Ni2B (Fm-3m); DFT-LDA; density of states within about 0.2 eV of the Fermi energy 0.381 states/eV per atom; mean Fermi speed 5.397 10⁵ m/s
Y$_2$FeC$_2$ (No. 12), (001)-oriented surface, 11.3-Å-thick slab; GGA-PBEsol; density of states within about 0.2 eV of the Fermi energy 0.694 states/eV per atom; degree of spin polarisation around E$_F$ 13.16 %; highest spin magnetic moment among all atomic sites 0.637 μB
Co$_2$Ni$_7$, slab model of the (11-20) surface, roughly 8 Å in thickness, a {211} face of the cubic parent, outermost nickel substituted with copper; HSE; density of states within about 0.2 eV of the Fermi energy 0.172 states/eV per atom; degree of spin polarisation around E$_F$ 13.52 %; highest spin magnetic moment among all atomic sites 2.134 μB
Hf$_5$Se$_4$ (No. 87), (110)-oriented surface, 7.3-Å-thick slab; r²SCAN (remark: doubtful); density of states within about 0.2 eV of the Fermi energy 0.287 states/eV per atom
Au$_3$Ga$_2$Al (No. 59), (001)-oriented surface, 10.5-Å-thick slab; GGA-PBEsol; density of states within about 0.2 eV of the Fermi energy 0.255 states/eV per atom
YZrZn$_2$ (No. 123); HISS; density of states within about 0.2 eV of the Fermi energy 0.553 states/eV per atom; mean Fermi speed 3.388 10⁵ m/s
SrRhGa3 (I4mm), (100) surface, 8.7 Å film; HSEsol; density of states within about 0.2 eV of the Fermi energy 0.465 states/eV per atom
BaIr (No. 194), (11-20)-oriented surface, 5.3-Å-thick slab; BEEF-vdW (remark: doubtful); density of states within about 0.2 eV of the Fermi energy 0.640 states/eV per atom
HfFeGe (No. 139), (001)-oriented surface, 19.7-Å-thick slab; r2SCAN+rVV10; density of states within about 0.2 eV of the Fermi energy 0.554 states/eV per atom; degree of spin polarisation around E$_F$ -23.43 %; highest spin magnetic moment among all atomic sites 2.729 μB
CoPt4, (10-11) film, about 7 Å thick ({733} on the underlying cubic axes); DFT-LDA; density of states within about 0.2 eV of the Fermi energy 1.601 states/eV per atom; degree of spin polarisation around E$_F$ -15.58 %; highest spin magnetic moment among all atomic sites 1.860 μB
Zr$_3$Mn$_2$Zn (No. 123); GGA-PBEsol; density of states within about 0.2 eV of the Fermi energy 1.056 states/eV per atom
Ta$_3$Mo$_2$Rh, slab model of the (010) surface, ~13 Å thick ({110} of the parent cubic lattice); GGA-PBEsol; density of states within about 0.2 eV of the Fermi energy 0.850 states/eV per atom
Ca$_3$PtAl$_3$Sn$_2$ (No. 189); HISS+SOC; density of states within about 0.2 eV of the Fermi energy 0.321 states/eV per atom
TaWAu, slab model of the (100) surface, film thickness ~8 Å; HISS; density of states within about 0.2 eV of the Fermi energy 0.495 states/eV per atom
Ca$_2$Pd$_6$As$_3$ (No. 189), (10-10)-oriented surface, 12.6-Å-thick slab; rev-vdW-DF2; density of states within about 0.2 eV of the Fermi energy 0.367 states/eV per atom
Hf$_4$AlP (No. 124), (101)-oriented surface, 8.2-Å-thick slab; MVS; density of states within about 0.2 eV of the Fermi energy 0.618 states/eV per atom
TaPd$_2$Cu (No. 123), (110)-oriented surface, 6.0-Å-thick slab; r2SCAN+SOC (remark: doubtful); density of states within about 0.2 eV of the Fermi energy 0.505 states/eV per atom
CoAgCu (No. 12), (001)-oriented surface, 13.5-Å-thick slab; r²SCAN; density of states within about 0.2 eV of the Fermi energy 0.502 states/eV per atom; degree of spin polarisation around E$_F$ -50.27 %; highest spin magnetic moment among all atomic sites 1.955 μB
Zr$_3$C$_2$ (No. 166), (11-20)-oriented surface, 9.9-Å-thick slab; v2-sregTM; density of states within about 0.2 eV of the Fermi energy 0.677 states/eV per atom
RuRh2Pt (P4mm), (110) surface, 7.6 Å film; GGA-PBEsol; density of states within about 0.2 eV of the Fermi energy 1.548 states/eV per atom
ZrFeRhGa (No. 216), (110)-oriented surface, 8.6-Å-thick slab; r²SCAN; density of states within about 0.2 eV of the Fermi energy 0.762 states/eV per atom; degree of spin polarisation around E$_F$ -10.04 %; highest spin magnetic moment among all atomic sites 2.566 μB
Nb$_2$Pt$_3$ (No. 71); r2SCAN+SOC; density of states within about 0.2 eV of the Fermi energy 0.567 states/eV per atom
AuGa, (10-10) film, about 10 Å thick, with Pb for the outermost Ga; BEEF-vdW (remark: doubtful); density of states within about 0.2 eV of the Fermi energy 0.387 states/eV per atom
LiZrSe$_2$, slab model of the (11-20) surface, t ≈ 11 Å, outermost Se atoms replaced with S; GGA-PBEsol; density of states within about 0.2 eV of the Fermi energy 0.385 states/eV per atom
MgYRh (No. 189); optB88-vdW; density of states within about 0.2 eV of the Fermi energy 0.576 states/eV per atom
MoIr$_8$ (No. 139), (100)-oriented surface, 12.2-Å-thick slab; r²SCAN; density of states within about 0.2 eV of the Fermi energy 0.960 states/eV per atom
ScAgGe (No. 187), (11-20)-oriented surface, 6.5-Å-thick slab; vdW-DF-cx; density of states within about 0.2 eV of the Fermi energy 0.593 states/eV per atom
LaAu$_2$Ag$_2$ (No. 139), (100)-oriented surface, 6.0-Å-thick slab; WC; density of states within about 0.2 eV of the Fermi energy 0.499 states/eV per atom
Ta$_5$W (No. 65), (010)-oriented surface, 20.8-Å-thick slab; HSE; density of states within about 0.2 eV of the Fermi energy 0.922 states/eV per atom
Ga$_8$Al$_3$ (No. 12), (100)-oriented surface, 4.3-Å-thick slab; HSE (remark: doubtful); density of states within about 0.2 eV of the Fermi energy 0.411 states/eV per atom
Zr2PtGa2 (P4/mbm), (100) surface, 13.0 Å film; r²SCAN; density of states within about 0.2 eV of the Fermi energy 0.606 states/eV per atom
LaNiAu$_2$ (No. 63), (001)-oriented surface, 15.0-Å-thick slab; r²SCAN; density of states within about 0.2 eV of the Fermi energy 0.463 states/eV per atom